First-principles data

When Zn-Si co-doped wurtzite AlN with 16.7% Zn and 16.7% Si on the cation sites (stress-free, one quasi-random Al32Zn8Si8N48 cell, uniform polarization reversal through the layered hexagonal structure) is calculated with r2SCAN meta-GGA (remark: not checked against measurements), the activation barrier for ferroelectric switching is 342.2 meV per formula unit, the ΔE(reversed − initial), same dopant site occupancy is 0.1 meV per formula unit and the spontaneous polarisation along c, taken as half the switched charge is 137.7 μC/cm².